Within harmonic transition-state theory on rev-vdW-DF2, the reaction Ru(PhEt)(chd)* → Ru(PhEt)* + chd* on Ru(0001) precovered with 1.3 PhEt per nm² (1.59 nm² cell, PhEt: ethylbenzene, chd: 1,3-cyclohexadiene) (remark: this method missed its lab check on clean surfaces' barriers; the path may rise further; any barrier to entering the layer is left out; only an estimate, as no saddle converged; may be too fast, as any rise to the separated fragments isn't counted) is found to have a log10 of the reaction probability per collision from the gas (300 °C, if the layer doesn't block it) of -1.7.
the dissociation of adsorbed MoO$_2$Br$_2$ into adsorbed MoO$_2$Br and Br on O-precovered Mo(110) (10.7 O atoms per nm²) (cell cross-section 1.12 nm^2) was studied in harmonic transition-state theory on r2SCAN+rVV10//rev-vdW-DF2 (remark: the same calculation in rev-vdW-DF2 missed its lab check on clean surfaces' barriers; the layer has a lower arrangement that the search missed; the barrier may be too high, as the path starts above the reactants' lowest state; the layer rearranges into a higher form than its reference, and a lower one may exist), where its log10 of the reaction probability per collision from the gas (300 °C, if the layer doesn't block it) equals 0.0.
H$_2$O$_2$* dissociation to 2 OH* on the Rh(111) surface covered with 6.0 CH$_3$C per nm² (cell cross-section 1.01 nm^2) was studied in harmonic transition-state theory on optB88-vdW//rev-vdW-DF2 (remark: the same calculation in rev-vdW-DF2 missed its lab check on clean surfaces' barriers; any barrier to entering the layer is left out), where its log10 of the reaction probability per collision from the gas (300 °C, if the layer doesn't block it) equals 0.0.
the reaction AlH3(N(CH3)3)* → AlH3* + N(CH3)3* on Ir(111) precovered with 11.6 F per nm² (cell cross-section 1.03 nm^2) was studied in harmonic transition-state theory on RPBE//rev-vdW-DF2 (remark: only an estimate, as no saddle converged; may be too fast, as any rise to the separated fragments isn't counted), where its log10 of the reaction probability per collision from the gas (300 °C, if the layer doesn't block it) equals 0.0.